Computed values

| compound | space group | functional | result |
|---|---|---|---|
| CaMnRhSi₂ | I-4m2 | r2SCAN | Ca 3d projected DOS at the Fermi level (states/eV per Ca atom) 0.22; Mn 3d projected DOS at the Fermi level (states/eV per Mn atom) 0.50; Rh 4d projected DOS at the Fermi level (states/eV per Rh atom) 0.40; Si 3p projected DOS at the Fermi level (states/eV per Si atom) 0.23 |
| SrIrGa6 | P4/mmm | r2SCAN | Sr 4d projected DOS at the Fermi level (states/eV per Sr atom) 0.30; Ir 5d projected DOS at the Fermi level (states/eV per Ir atom) 0.37; Ga 4s projected DOS at the Fermi level (states/eV per Ga atom) 0.035; Ga 4p projected DOS at the Fermi level (states/eV per Ga atom) 0.28 |
| Ge₂Sb₂Te₅ | Cm | r²SCAN+rVV10 | Ge 4s projected DOS at the Fermi level (states/eV per Ge atom) 0.015; Ge 4p projected DOS at the Fermi level (states/eV per Ge atom) 0.008; Sb 5s projected DOS at the Fermi level (states/eV per Sb atom) 0.006; Sb 5p projected DOS at the Fermi level (states/eV per Sb atom) 0.026; Te 5s projected DOS at the Fermi level (states/eV per Te atom) 0.002; Te 5p projected DOS at the Fermi level (states/eV per Te atom) 0.028 |
| Au₆Ca₅In | Immm | r2SCAN | Ca 3d projected DOS at the Fermi level (states/eV per Ca atom) 0.54; Au 5d projected DOS at the Fermi level (states/eV per Au atom) 0.041; In 5s projected DOS at the Fermi level (states/eV per In atom) 0.075; In 5p projected DOS at the Fermi level (states/eV per In atom) 0.71 |